Simulation summary

Compound	Space group	System	Functional	Remark	Result
Zr$_2$Al$_2$O$_7$ glass	-	reaction Zr-O + H2 → Zr-H + H-O of one molecule with one Zr-O bond, transition state, typical 2.16 Å bond, attacked Zr [6 O], leaving O [1 Al, 2 Zr, 117° and 125° to the bond]	r2SCAN+rVV10	a learned potential made the glass; other bonds change too; the attacked bond doesn't fully break	atoms-in-molecules (AIM) charge on the Zr undergoing attack 2.69 e; q$_{Bader}$(leaving O) -1.42 e; Bader charge of the molecule's attacking hydrogen -0.43 e; Bader charge q(H) of the transferred atom 0.41 e
PtAl$_2$	Fm-3m	Cr atom occupying an Al lattice site	optB86b-vdW on r2SCAN geometries	not checked against measurements	dissolution energy of Cr with elemental bulk Cr and Al as reference states 1.93 eV
luzonite Ga$_{0.75}$Al$_{0.25}$As	-	Ti atom occupying an Al lattice site, ordered phase of the alloy	HSE06	this method missed its lab check	highest stable defect charge state 1 e; lowest value of q among the stable charge states -1 e
β-Ga$_2$O$_3$	C2/m	Ca atom occupying a Ga lattice site, charge +1, spin 1, on the Ga site with 6 O at a mean 2.00 Å, about C1 symmetry, nucleus: Ga with 4 O at 1.81 to 1.91 Å, 1.91 Å from the atom with the most spin	DD-PBE0 on HSE06 geometries	the isotropic part lacks core polarization	⁶⁹Ga isotropic hyperfine coupling -36.2 MHz; anisotropic part (A∥ − a$_{iso}$)/2 of the ⁶⁹Ga hyperfine interaction 0.98 MHz
hydrogen in-diffusion at the stepped Ir(211) surface	-	15.1 hydrogen adatoms per square nanometer (11 per cell), all left on the surface but the most weakly bound, which moves from its best surface site to its best buried site no deeper than 2.15 Å	RPBE on rescaled rev-vdW-DF2 geometries	not checked against measurements; a lower route may have been missed	overall electronic energy barrier (w/o ZPVE) 1.25 eV
a-In-Ga-O (cation ratio In:Ga = 2:1)	-	O atom (bonded to 3 In and 1 Ga; 2.78 Å from the defect) at an O vacancy holding two H (charge 0; as two H on metals; the missing O was bonded to 1 In and 2 Ga; nearest metals Ga at 1.9 Å, Ga at 2.0 Å, In at 2.5 Å, In at 3.1 Å and In at 3.3 Å)	r2SCAN	not checked against measurements; a learned potential made the glass; with the core hole its sign may differ	initial-state O 1s core-level shift (CLS) from the mean O binding energy in the defect-free film 0.47 eV; initial-state O 1s core-level shift (CLS) from the same atom's binding energy in the pristine structure 0.21 eV
GaSb	-	O atom occupying a Sb lattice site, trigonal C_3v center, charge q = +1	RPBE at r2SCAN's lattice	-	⟨d(O–Ga)⟩ (defect O, 3 neighbors, 64-site cell, 1 k-point) 2.046 Å
a-SiO$_2$ (4.1 F/nm²)	-	C atom (bonded to 3 H and C; one of 4 alike) of intact adsorbed Hf(NEtMe)4, adsorbate coverage of 0.69 per nm²	PBEsol ΔSCF on r2SCAN+rVV10 geometries	its lab check passed, but had no case like this; one small patch, and a learned potential made the glass; the surface is metastable, as it has a lower form	C 1s core ionization energy (relative to the vacuum level of the surface with no adsorbate, calibrated using one experimental peak) 290.56 eV
single manganese adatom at the B-type step edge, with its triangular microfacet, on magnesium (0001)	-	-	RPBE	the same calculation in r2SCAN+rVV10 missed its lab check on metal adatoms	adatom adsorption energy at the lower step edge, referenced to the isolated atom (negative if bound) -1.911 eV
α-Al$_2$O$_3$	R-3c	Y–Y complex (Y$_{Al}$–Y$_{Al}$), charge +1, spin 1/2, about C1 symmetry, nucleus: O with 4 Al at 1.86 to 1.99 Å, 2.57 Å from the atom with the most spin	DD-PBE0 on HSE06 geometries	-	¹⁷O isotropic hyperfine coupling constant -6.69 MHz; ¹⁷O anisotropic hfi parameter (A∥ − a)/2 -7.38 MHz; eQV_zz/h at the ¹⁷O nucleus 1.90 MHz; atomic spin population (Voronoi partitioning) 0.039 electrons
Hf-site Zn near the a-HfO$_2$/a-InGaZnO$_4$ interface	-	d = 0.5 Å from interface 2 into a-HfO$_2$, local coordination 8 × O	HISS	one site in one model; a metastable level in HSE06; includes a wider rearrangement of the stack; involves a charge at which the stack's own anions bond to each other; not converged with the cell's size; the same calculation in HSE06 missed its lab check	(+2/+1) charge transition level above the VBM of amorphous InGaZnO$_4$ 2.15 eV; (+1/0) charge transition level above the VBM of amorphous InGaZnO$_4$ 1.61 eV
interstitial O near the interface of amorphous HfO2 on monolayer MoS2	-	5.5 Å into the amorphous HfO2 from interface 1, bonded to 1 Hf + 1 O at charge +1, bonded to 3 Hf at charge -2	HSE06+D3(BJ)	one site in one model; one charge is only metastable; the glass itself may hold the carrier; this method missed its lab check; includes rebonding	unrelaxed +1 → 0 transition level above the valence band of monolayer MoS$_2$ 1.96 eV; reorganization energy in the final charge state, q = +1 → 0 2.01 eV; ΔQ = (Σ m$_i$ ΔR_i²)^½ between charge states +1 and 0 16.2 amu^½ Å